Calculated properties

HSEsol predicts that Au2GaGe2 in Cmc21, No. 36 (in the Au2GaSn2 lattice) has a N(E) within ~0.2 eV of E_F of 0.225 states/eV per atom.
r2SCAN meta-GGA gives TiTaRe3 in Fmm2 (-3.6% biaxial strain in the (001) plane) a N(E) within ~0.2 eV of E_F of 0.541 states/eV per atom, an energy difference ΔE with respect to the unstrained lattice of 65.63 meV atom⁻¹ and an average in-plane stress (tensile positive) of -20.11 GPa.
r2SCAN meta-GGA predicts that Ru5Al2 in R-3m, No. 166 has a N(E) within ~0.2 eV of E_F of 0.712 states/eV per atom, a spin polarization near E_F of 5.20 % and a largest local magnetic moment (spin contribution) of 1.507 μ_B.
r2SCAN meta-GGA gives TiPt3Cu2 in Cmmm, No. 65 a N(E) within ~0.2 eV of E_F of 0.370 states/eV per atom.
HSE06 hybrid DFT gives ordered Mg3Sn0.5Si0.5O in P4/mmm, No. 123 a N(E) within ~0.2 eV of E_F of 0.044 states/eV per atom.
r2SCAN+SOC predicts that YVNi4 in F-43m (remark: not the ground state) has a N(E) within ~0.2 eV of E_F of 0.966 states/eV per atom, a largest local magnetic moment (spin contribution) of 2.369 μ_B and a maximum magnitude of the site-projected orbital moment of 0.017 μ_B.
r2SCAN+rVV10 predicts that ScMnPd4 in F-43m, No. 216 has a N(E) within ~0.2 eV of E_F of 0.488 states/eV per atom, a spin polarization near E_F of -19.78 % and a largest local magnetic moment (spin contribution) of 4.374 μ_B.
rVV10 predicts that AlSbSe4 in C2/m, No. 12 has a N(E) within ~0.2 eV of E_F of 0.425 states/eV per atom.